Computed values

According to r2SCAN meta-GGA, Hf₃Ru₄Fe (P4/mmm) has an average DOS within approximately ±0.4 eV of the Fermi level of 0.299 states/eV per atom, an electron spin polarization in an energy window around EF of 16.58 % and a largest local spin magnetic moment μ_spin of 3.479 μB. At the mBJ level, PbCrO4 (I41/a) shows a directional harmonic mean hole mass ⟨1/mh*⟩⁻¹ of 1.240 mₑ. According to vdW-DF3-opt1, spinel ZnGa₂O₄ has a computed largest spacing between adjacent energy levels near the Fermi level of 2.424 eV and a computed energy gap between occupied and unoccupied states of 2.424 eV. According to HLE16, Li₂RuBr₆ (R-3) has a magnetic moment of 0.22 μB per atom.